When the reaction AlMe2(OiPr) → C5H12AlO* + H* (by C-H scission; AlMe2(OiPr) = isopropoxodimethylaluminium) at a full inhibitor layer of acetic acid (bound by AcOH → C2H3O2* + ½ H2; 6.7 per nm²), less one molecule per cell, on clean Cu(111) (supercell area 1.48 nm², p_gas = 10 Pa) is calculated with transition-state theory on r²SCAN+rVV10 (remark: not checked against measurements; assumes that the H is carried off; the inhibitors move aside, over an unknown barrier; with estimated vibrations), the lg(r_net / s⁻¹) per site, competing pathways excluded, T = 150 °C is -4.1, the lg(r_net / s⁻¹) per site, competing pathways excluded, T = 250 °C is -2.2 and the lg(r_net / s⁻¹) per site, competing pathways excluded, T = 350 °C is -2.0.
When the reaction MoO2Cl2 → MoOCl2* + O* on bare Ru(10-10) (0.92 nm² cell, gas at 10 Pa) is calculated with transition-state theory on r²SCAN+rVV10 (remark: this method missed its lab check on sticking probabilities; a higher saddle may lie on the way; r2SCAN+rVV10's magnetism here may be an artefact; the product can fall back, so it assumes a further step that takes 1 s; with estimated vibrations), the lg(r_net / s⁻¹) per site, competing pathways excluded, T = 150 °C is -5.4, the lg(r_net / s⁻¹) per site, competing pathways excluded, T = 250 °C is -4.3, the lg(r_net / s⁻¹) per site, competing pathways excluded, T = 350 °C is -3.6 and the lg(r_net / s⁻¹) per site, competing pathways excluded, T = 450 °C is -3.0.
When the reaction C5H9O2* + H2 → tBuCOOH + H* at a full inhibitor layer of pivalic acid (bound by tBuCOOH + NH2* → C5H9O2* + NH3; 3.4 per nm²) on amorphous Si₃N₄ with surface densities of 4.3 NH₂ and 4.3 NH per nm² (supercell area 1.16 nm², p_gas = 10 Pa) is calculated with transition-state theory on rev-vdW-DF2//r²SCAN+rVV10 (remark: r2SCAN+rVV10 missed its lab check on layers' densities and losses; a higher saddle may lie on the way; its edge-sharing tetrahedra may be unusually reactive; one patch of a glass that a learned potential made; the loss may only thin the layer; the slab has a lower form), the lg(r_net / s⁻¹) per site, competing pathways excluded, T = 150 °C is -20.2, the lg(r_net / s⁻¹) per site, competing pathways excluded, T = 250 °C is -16.0, the lg(r_net / s⁻¹) per site, competing pathways excluded, T = 350 °C is -13.1 and the lg(r_net / s⁻¹) per site, competing pathways excluded, T = 450 °C is -11.1.
We ran transition-state theory on ωB97M-V//r²SCAN+rVV10 on the reaction [C2H5O]* + HfCl4 → Cl* + [C2H5O]HfCl3* at a full inhibitor layer of ethanol (bound by EtOH + OH* → C2H5O* + H2O; 4.5 per nm²) on hydroxylated monoclinic ZrO₂(1̄11) with 4.5 bridging OH nm⁻² (supercell area 1.33 nm², p_gas = 10 Pa) (remark: not checked against measurements; from a constrained structure, not a true saddle; in the adsorbed product the ligand only bridges to the surface; other bonds change too; the separated products may be too high; with estimated vibrations) and found that its lg(r_net / s⁻¹) per site, competing pathways excluded, T = 150 °C is 4.2, its lg(r_net / s⁻¹) per site, competing pathways excluded, T = 250 °C is 4.1 and its lg(r_net / s⁻¹) per site, competing pathways excluded, T = 350 °C is 4.0.
When the reaction O-H* + Ru(acac)2(CO)2 → O-Ru(acac)(CO)2* + Hacac (Ru(acac)2(CO)2 = bis(acetylacetonato)dicarbonylruthenium) on methylated a-SiO₂ (SiOCH model) with 2.8 Si-CH₃ and 1.4 OH per nm² (supercell area 1.45 nm², p_gas = 10 Pa) is calculated with transition-state theory on r²SCAN+rVV10 (remark: this method missed its lab check on sticking probabilities; one patch of a glass that a learned potential made; the product can fall back, so it assumes a further step that takes 1 s; the slab may have a lower form), the lg(r_net / s⁻¹) per site, competing pathways excluded, T = 150 °C is -9.8, the lg(r_net / s⁻¹) per site, competing pathways excluded, T = 250 °C is -8.9, the lg(r_net / s⁻¹) per site, competing pathways excluded, T = 350 °C is -7.2 and the lg(r_net / s⁻¹) per site, competing pathways excluded, T = 450 °C is -6.0.
When the reaction Hf(NMe2)4 → C8H23HfN4* + H* (by C-H scission; Hf(NMe2)4 = tetrakis(dimethylamido)hafnium) at a full inhibitor layer of acetylacetone (enol) (bound by Hacac → C5H7O2* + ½ H2; 2.4 per nm²), less one molecule per cell, on bare Pt(111) (1.67 nm² cell, gas at 10 Pa) is calculated with transition-state theory on rev-vdW-DF2//r²SCAN+rVV10 (remark: not checked against measurements; assumes that the H is carried off; with estimated vibrations), the lg(r_net / s⁻¹) per site, competing pathways excluded, T = 150 °C is 2.2, the lg(r_net / s⁻¹) per site, competing pathways excluded, T = 250 °C is 0.6 and the lg(r_net / s⁻¹) per site, competing pathways excluded, T = 350 °C is -0.4.
When the reaction O-H* + HfCp2Cl2 → O-Hf(C5H5)2Cl* + HCl (HfCp2Cl2 = dichlorobis(cyclopentadienyl)hafnium) on non-crystalline Ta₂O₅ with 4.7 surface OH groups per square nanometer (supercell area 1.27 nm², p_gas = 10 Pa) is calculated with transition-state theory on optB88-vdW//r²SCAN+rVV10 (remark: r2SCAN+rVV10 missed its lab check on sticking probabilities; one patch of a glass that a learned potential made; the slab has a lower form; with estimated vibrations), the lg(r_net / s⁻¹) per site, competing pathways excluded, T = 150 °C is 3.9, the lg(r_net / s⁻¹) per site, competing pathways excluded, T = 250 °C is 4.0, the lg(r_net / s⁻¹) per site, competing pathways excluded, T = 350 °C is 3.8 and the lg(r_net / s⁻¹) per site, competing pathways excluded, T = 450 °C is 3.2.
We ran transition-state theory on rev-vdW-DF2//r²SCAN+rVV10 on the reaction MoCl5 → MoCl4* + Cl* at a full inhibitor layer of aniline (bound by aniline → C6H6N* + H*; 2.7 per nm²), less one molecule per cell, on bare NiSi(010), in the setting Pnma, whose b is the shortest axis (1.13 nm² cell, gas at 10 Pa) (remark: not checked against measurements; an upper limit; other bonds change too; the slab has a lower form; with estimated vibrations) and found that its lg(r_net / s⁻¹) per site, competing pathways excluded, T = 250 °C is 4.1, its lg(r_net / s⁻¹) per site, competing pathways excluded, T = 400 °C is 4.1 and its lg(r_net / s⁻¹) per site, competing pathways excluded, T = 550 °C is 4.0.
We ran transition-state theory on r²SCAN+rVV10 on the reaction O-H* + MoO2Cl2 → O-MoO2Cl* + HCl at a full inhibitor layer of butyl(dimethylamino)dimethylsilane (bound by SiMe2(nBu)(NMe2) + H* → SiC6H15* + C2H7N; 2.7 per nm²) on amorphous Al2O3 with 7.2 OH per nm² (1.11 nm² cell, gas at 10 Pa) (remark: not checked against measurements; one patch of a glass that a learned potential made; the slab has a lower form; with estimated vibrations) and found that its lg(r_net / s⁻¹) per site, competing pathways excluded, T = 250 °C is -12.1, its lg(r_net / s⁻¹) per site, competing pathways excluded, T = 400 °C is -9.7 and its lg(r_net / s⁻¹) per site, competing pathways excluded, T = 550 °C is -8.1.
We ran transition-state theory on rev-vdW-DF2//r²SCAN+rVV10 on the reaction [C4H12NSi]H* + Ru(EtCp)2 → [C4H12NSi]Ru(EtCp)* + EtCpH (Ru(EtCp)2 = bis(ethylcyclopentadienyl)ruthenium) at a full inhibitor layer of bis(dimethylamino)dimethylsilane (bound by SiMe2(NMe2)2 + 2 H* → SiC4H13N* + C2H7N; 2.0 per nm²), less one molecule per cell, on amorphous WO₃ with 4.1 × 10¹⁴ OH/cm² (model of W native oxide) (supercell area 1.46 nm², p_gas = 10 Pa) (remark: not checked against measurements; a structure isn't fully relaxed; one patch of a glass that a learned potential made; with estimated vibrations) and found that its lg(r_net / s⁻¹) per site, competing pathways excluded, T = 150 °C is -30.8, its lg(r_net / s⁻¹) per site, competing pathways excluded, T = 250 °C is -25.1 and its lg(r_net / s⁻¹) per site, competing pathways excluded, T = 350 °C is -21.3.
We ran transition-state theory on r²SCAN+rVV10 on the reaction HfCl4 → HfCl3* + Cl* at a full inhibitor layer of acetic acid (bound by AcOH → C2H3O2* + ½ H2; 7.4 per nm²), less one molecule per cell, on clean W(110) (supercell area 1.48 nm², p_gas = 10 Pa) (remark: not checked against measurements; the inhibitors move aside, over an unknown barrier; the product can fall back, so it assumes a further step that takes 1 s; with estimated vibrations) and found that its lg(r_net / s⁻¹) per site, competing pathways excluded, T = 150 °C is -19.8, its lg(r_net / s⁻¹) per site, competing pathways excluded, T = 250 °C is -18.3 and its lg(r_net / s⁻¹) per site, competing pathways excluded, T = 350 °C is -17.6.
When the reaction O-[C5H13O2Si]* + HfCp(NMe2)3 → O-Hf(C5H5)(NMe2)2* + [C5H13O2Si]NMe2* (HfCp(NMe2)3 = (cyclopentadienyl)tris(dimethylamido)hafnium) at a full inhibitor layer of trimethoxy(propyl)silane (bound by Si(nPr)(OMe)3 + H* → SiC5H13O2* + CH4O; 2.5 per nm²), less one molecule per cell, on amorphous HfO2 with 6.7 OH per nm² (1.19 nm² cell, gas at 10 Pa) is calculated with transition-state theory on rev-vdW-DF2//r²SCAN+rVV10 (remark: not checked against measurements; a by-product's leaving isn't counted; a higher saddle may lie on the way; an unconfirmed saddle; one patch of a glass that a learned potential made; other bonds change too; the product can fall back, so it assumes a further step that takes 1 s; with estimated vibrations), the lg(r_net / s⁻¹) per site, competing pathways excluded, T = 150 °C is -20.9, the lg(r_net / s⁻¹) per site, competing pathways excluded, T = 250 °C is -20.0 and the lg(r_net / s⁻¹) per site, competing pathways excluded, T = 350 °C is -19.7.
We ran transition-state theory on optB88-vdW//r²SCAN+rVV10 on the reaction Ru(tmm)(CO)3 → Ru(tmm)(CO)2* + CO* (Ru(tmm)(CO)3 = tricarbonyl(trimethylenemethane)ruthenium) at a full inhibitor layer of aniline (bound by aniline → C6H6N* + ½ H2; 2.0 per nm²) on clean Co(0001) (supercell area 1.47 nm², p_gas = 10 Pa) (remark: not checked against measurements; from a constrained structure, not a true saddle; the inhibitors move aside, over an unknown barrier; the top may be a constrained point on the way into the layer; with estimated vibrations) and found that its lg(r_net / s⁻¹) per site, competing pathways excluded, T = 150 °C is -3.9, its lg(r_net / s⁻¹) per site, competing pathways excluded, T = 250 °C is -3.5 and its lg(r_net / s⁻¹) per site, competing pathways excluded, T = 350 °C is -3.1.
We ran transition-state theory on optB88-vdW//r²SCAN+rVV10 on the reaction MoO2(acac)2 → C10H13MoO6* + H* (by C-H scission; MoO2(acac)2 = bis(acetylacetonato)dioxomolybdenum) at a full inhibitor layer of aniline (bound by aniline → C6H6N* + ½ H2; 2.6 per nm²), less one molecule per cell, on clean Mo(110) (supercell area 1.54 nm², p_gas = 10 Pa) (remark: not checked against measurements; assumes that the H is carried off; with estimated vibrations) and found that its lg(r_net / s⁻¹) per site, competing pathways excluded, T = 150 °C is -1.4, its lg(r_net / s⁻¹) per site, competing pathways excluded, T = 250 °C is 1.4 and its lg(r_net / s⁻¹) per site, competing pathways excluded, T = 350 °C is 3.2.
When the reaction Si-H* + SiH3Me → Si-SiH2Me* + H2 (SiH3Me = methylsilane) on Si(110), with one H on each top Si atom (1.25 nm² cell, gas at 10 Pa) is calculated with transition-state theory on ωB97M-V//r²SCAN+rVV10 (remark: r2SCAN+rVV10 missed its lab check on sticking probabilities; a lower path may exist), the lg(r_net / s⁻¹) per site, competing pathways excluded, T = 150 °C is -29.3, the lg(r_net / s⁻¹) per site, competing pathways excluded, T = 250 °C is -23.4, the lg(r_net / s⁻¹) per site, competing pathways excluded, T = 350 °C is -19.3 and the lg(r_net / s⁻¹) per site, competing pathways excluded, T = 450 °C is -16.4.
When the reaction [C5H7O2]* + HfCl4 → Cl* + [C5H7O2]HfCl3* at a full inhibitor layer of acetylacetone (enol) (bound by Hacac + OH* → C5H7O2* + H2O; 2.0 per nm²), less one molecule per cell, on non-crystalline TiO₂ with 4.1 surface OH groups per square nanometer (supercell area 1.46 nm², p_gas = 10 Pa) is calculated with transition-state theory on optB88-vdW//r²SCAN+rVV10 (remark: not checked against measurements; from a constrained structure, not a true saddle; one patch of a glass that a learned potential made; the product can fall back, so it assumes a further step that takes 1 s; with estimated vibrations), the lg(r_net / s⁻¹) per site, competing pathways excluded, T = 150 °C is -5.3, the lg(r_net / s⁻¹) per site, competing pathways excluded, T = 250 °C is -4.3 and the lg(r_net / s⁻¹) per site, competing pathways excluded, T = 350 °C is -4.3.
We ran transition-state theory on optB88-vdW//r²SCAN+rVV10 on the reaction Ru(chd)(CO)3 → C9H7O3Ru* + H* (by C-H scission, on the surface's metal atoms; Ru(chd)(CO)3 = tricarbonyl(1,3-cyclohexadiene)ruthenium) at a full inhibitor layer of butanethiol (bound by BuSH → C4H9S* + ½ H2; 5.6 per nm²), less one molecule per cell, on clean (100) surface of TiN (supercell area 1.78 nm², p_gas = 10 Pa) (remark: not checked against measurements; from a constrained structure, not a true saddle; the final products' energy is unknown; the reference layer relaxed to a lower form; with estimated vibrations) and found that its lg(r_net / s⁻¹) per site, competing pathways excluded, T = 150 °C is -31.3, its lg(r_net / s⁻¹) per site, competing pathways excluded, T = 250 °C is -25.7 and its lg(r_net / s⁻¹) per site, competing pathways excluded, T = 350 °C is -21.8.
We ran transition-state theory on rev-vdW-DF2//r²SCAN+rVV10 on the reaction O-H* + RuO4 → O* and (RuO4·H)* on Cu₂O(100) slab with 5.6 bridge-bonded OH per nm² (native Cu oxide model) (supercell area 1.43 nm², p_gas = 10 Pa) (remark: this method missed its lab check on sticking probabilities; an electron probably moves on adsorption; its electronic state is in doubt; the product can fall back, so it assumes a further step that takes 1 s) and found that its lg(r_net / s⁻¹) per site, competing pathways excluded, T = 150 °C is -8.5, its lg(r_net / s⁻¹) per site, competing pathways excluded, T = 250 °C is -7.1, its lg(r_net / s⁻¹) per site, competing pathways excluded, T = 350 °C is -6.6 and its lg(r_net / s⁻¹) per site, competing pathways excluded, T = 450 °C is -7.3.